Calculations on B2 MnNi (Pm$\bar{3}$m) (double counting: fixed, kelvin: 600) with r2SCAN+DMFT at 600 K with a fixed double counting yield a magnetic-ion character at the poorer band edge in DMFT, set to 0 if gapless or if a wide band determines the gap of 0.00 %.